Formula & Symmetry & Case & Theory & Remark & Substitution energy [eV] \\
\hline
Ba2LuWO6 & Fm-3m & Sr substituting for Lu, 1 in 4 & HSE & - & 1.46 \\
rhombohedral BiAlO$_{3}$ & - & calcium atom occupying a bismuth lattice site ($\mathrm{Ca_{Bi}}$), 1 in 8 & GGA-PBEsol & - & -2.84 \\
orthorhombic CdSnO$_{3}$ & - & bismuth atom occupying a tin lattice site ($\mathrm{Bi_{Sn}}$), 1 in 8 & optB88-vdW & doubtful: it includes the strain energy of another functional's geometry & 2.58 \\
La$_{2}$Pd$_{3}$AuP$_{4}$ & C222, No. 21 & tellurium atom occupying a phosphorus lattice site ($\mathrm{Te_{P}}$) (site 2 of 3), 1 in 12 & PET-OMat-S (machine-learned potential) & - & 1.20 \\